Calculated properties

DFT (PBEsol) run on InGaAl2N4 in Cm, +1.2% uniaxial strain along [010] finished: lattice parameter along the a axis = 11.85 Å, b = 3.264 Å, lattice constant c = 5.583 Å, calculated density = 5.126 g/cm3, mean nearest-neighbour distance = 1.931 Å, minimum first-shell coordination distance d_min of Ga = 1.924 Å
DFT (PBEsol) run on iron carbide (Fe3C) in Pnma, No. 62, -2.4% biaxial strain in the (001) plane, other dimensions held (remark: doubtful) finished: strain energy = 19.52 meV/atom
DFT (PBE) run on MnCoB2 in Pmn21, No. 31, +0.8% uniaxial strain along [100] finished: longest Mn–neighbour distance in the first coordination sphere = 2.202 Å, mean ε_trans = -0.262 %
DFT (PBE) run on SnSi2CGe2 in Imm2, No. 44 finished: longest C–neighbour distance in the first coordination sphere = 1.893 Å